1. zincblende indium phosphide [F-43m], P_In-P_In complex, charge -1, spin 1/2, about C1 symmetry, nucleus: In with 4 P at 2.54 to 2.66 Å, 4.39 Å from the atom with the most spin: DFT-HSE06 (remark: this charge is never the stable one; the isotropic part lacks core polarization) A_iso(¹¹⁵In) 276 MHz, ¹¹⁵In dipolar hyperfine coupling T (A∥ = A_iso + 2T) 8.25 MHz
2. bixbyite indium oxide, vanadium substitutional on In, charge 0, spin 1, on the In site with 6 O at a mean 2.19 Å, about C2 symmetry, nucleus: In with 6 O at 2.12 to 2.25 Å, 3.82 Å from the atom with the most spin, mean of 2 alike: PBEsol on HSE06 geometries (remark: rough, as it's sensitive to the k-mesh; the isotropic part lacks core polarization) A_iso(¹¹⁵In) 12.8 MHz, ¹¹⁵In dipolar hyperfine coupling T (A∥ = A_iso + 2T) 0.33 MHz